Calculated properties

Crystal; Symmetry; System; Functional; Remark; Result
cubic Sc₂O₃; Ia-3; F_O-V_O complex, charge +1, atom: Sc with 4 O at 2.03 to 2.15 Å and 1 F at 2.27 Å, 2.0 Å from the defect; PBEsol ΔSCF on r²SCAN geometries; "such values missed their lab check, which had only other elements; less sure, as charge may have moved towards the hole"; "Sc 2p XPS chemical shift vs. the equivalent site in the defect-free crystal -0.34 eV; ΔE_B(Sc 2p) relative to the perfect-crystal Sc site average -0.36 eV"
monoclinic ZrO₂; -; Sc_Zr-Si_Zr complex, charge -1, atom: Sc with 7 O at 2.06 to 2.33 Å, part of the defect; HSE06 ΔSCF on r²SCAN geometries; such values missed their lab check, which had only other elements; Sc 2p BE shift referenced to the scandium-on-zirconium defect with charge -1 0.00 eV
ordered Hf₀.₅Zr₀.₅O₂; Pc; Sc_Hf-Y_Hf complex, polar orthorhombic phase, Hf and Zr in alternate (001) planes, charge 0, atom: Sc with 7 O at 2.09 to 2.44 Å, part of the defect; HSE06 ΔSCF on r²SCAN geometries; such values missed their lab check, which had only other elements; Sc 2p BE shift referenced to the scandium-on-hafnium defect with charge -1 0.10 eV